Computed values

free-standing (100) slab of nonpolar orthorhombic (Pbcn) ZrO₂ with 6 cation layers, top and bottom surfaces each with 2 H₂O added per 29 Å², Miller indices of the 5.0 × 5.6 × 5.2 Å cell; HSE06 on r2SCAN+rVV10 geometries (remark: the same calculation in r2SCAN+rVV10 missed its lab check; the Pbcn crystal isn't quite a minimum); surface energy (mean of both faces, relative to the crystal and free H2O at 0 K): 0.02 J/m2; energy change from the bare film (per H2O taken up, negative if favorable): -1.845 eV
a free-standing (100) film of 6 cation layers cut from antipolar orthorhombic (Pbca) HfO2, indexed on a 10.0 × 5.2 × 5.0 Å cell, with 2 HCl taken up on each face per 26 Å² cell; HSE06 on r2SCAN+rVV10 geometries (remark: not checked against measurements); surface energy (mean of both faces, relative to the crystal and free HCl at 0 K): -0.10 J/m2; energy relative to the bulk monoclinic (P21/c) phase and free HCl at 0 K: 29.1 meV per cation; energy of the crystal that it was cut from relative to the bulk monoclinic (P21/c) phase: 57.8 meV per cation; energy change from the bare film (per HCl taken up, negative if favorable): -1.687 eV
substrate-free Hf₀.₅Zr₀.₅O₂ film 6 cation layers thick, cut parallel to the (100) plane of the antipolar Pbca crystal, 10.0 x 5.2 x 5.1 Å reference cell for hkl, interleaved Hf and Zr planes, top and bottom surfaces each with 4 H₂O adsorbed per 27 Å² cell; one-shot HSE06 on r2SCAN+rVV10 orbitals and geometries (remark: the same calculation in r2SCAN+rVV10 missed its lab check); surface energy (mean of both faces, relative to the crystal and free H2O at 0 K): -0.63 J/m2; energy change from the bare film (per H2O taken up, negative if favorable): -1.026 eV